At the scalar-relativistic r²SCAN level, a neutral Mn atom interacting with a neutral Se atom in vacuum (most stable electronic state found, E = 0 for the dissociated atoms) (remark: not checked against measurements) shows an interaction potential at an internuclear distance of 2 Å of -2.995 eV.

At the scalar-relativistic PBE0 level, an isolated pair of neutral Kr and Xe atoms (lowest electronic state found, relative to the separate atoms) (remark: the same calculation in r2SCAN missed its lab check on noble gases' repulsion below 80 eV) shows an interaction potential at an internuclear distance of 0.7 Å of 981.4 eV, an interaction potential at an internuclear distance of 0.8 Å of 601.2 eV, an interaction potential at an internuclear distance of 0.9 Å of 384.6 eV, an interaction potential at an internuclear distance of 1 Å of 258.2 eV, an interaction potential at an internuclear distance of 1.1 Å of 179.5 eV and an interaction potential at an internuclear distance of 1.2 Å of 127.5 eV.

At the scalar-relativistic CCSD(T) level, a neutral Ge atom interacting with a neutral Kr atom in vacuum (most stable electronic state found, E = 0 for the dissociated atoms) (remark: not checked against measurements) shows an interaction potential at an internuclear distance of 1.4 Å of 29.64 eV, an interaction potential at an internuclear distance of 1.5 Å of 20.29 eV, an interaction potential at an internuclear distance of 1.6 Å of 13.92 eV, an interaction potential at an internuclear distance of 1.8 Å of 6.593 eV, an interaction potential at an internuclear distance of 2 Å of 3.121 eV and an interaction potential at an internuclear distance of 2.2 Å of 1.445 eV.

According to scalar-relativistic MP2, a neutral K atom interacting with a neutral Ir atom in vacuum (most stable electronic state found, E = 0 for the dissociated atoms) (remark: not checked against measurements; lacks spin-orbit coupling, which matters here; far from CCSD(T), as second order isn't enough) has an interaction potential at an internuclear distance of 1.5 Å of 11.27 eV and an interaction potential at an internuclear distance of 1.6 Å of 6.076 eV.

At the scalar-relativistic Hartree-Fock level, a neutral Na atom interacting with a neutral Ba atom in vacuum (most stable electronic state found, E = 0 for the dissociated atoms) (remark: not checked against measurements) shows an interaction potential at an internuclear distance of 0.5 Å of 1162.8 eV, an interaction potential at an internuclear distance of 0.6 Å of 693.3 eV, an interaction potential at an internuclear distance of 0.7 Å of 428.1 eV, an interaction potential at an internuclear distance of 0.8 Å of 265.5 eV, an interaction potential at an internuclear distance of 0.9 Å of 168.9 eV and an interaction potential at an internuclear distance of 1 Å of 112.3 eV.

At the scalar-relativistic CCSD(T) level, a neutral Ne atom interacting with a neutral Mn atom in vacuum (most stable electronic state found, E = 0 for the dissociated atoms) (remark: not checked against measurements) shows an interaction potential at an internuclear distance of 0.4 Å of 1022.6 eV, an interaction potential at an internuclear distance of 0.45 Å of 716.3 eV, an interaction potential at an internuclear distance of 0.5 Å of 512.0 eV, an interaction potential at an internuclear distance of 0.6 Å of 280.3 eV, an interaction potential at an internuclear distance of 0.7 Å of 168.6 eV and an interaction potential at an internuclear distance of 0.8 Å of 109.2 eV.

At the scalar-relativistic ωB97M-V level, a neutral Cu atom interacting with a neutral Ru atom in vacuum (most stable electronic state found, E = 0 for the dissociated atoms) (remark: not checked against measurements) shows an interaction potential at an internuclear distance of 2.2 Å of -1.658 eV.

At the scalar-relativistic Hartree-Fock level, an isolated pair of neutral Ti and Te atoms (lowest electronic state found, relative to the separate atoms) (remark: not checked against measurements) shows an interaction potential at an internuclear distance of 0.25 Å of 11617.4 eV, an interaction potential at an internuclear distance of 0.3 Å of 7480.4 eV, an interaction potential at an internuclear distance of 0.35 Å of 5050.4 eV, an interaction potential at an internuclear distance of 0.4 Å of 3548.5 eV, an interaction potential at an internuclear distance of 0.45 Å of 2582.4 eV and an interaction potential at an internuclear distance of 0.5 Å of 1923.0 eV.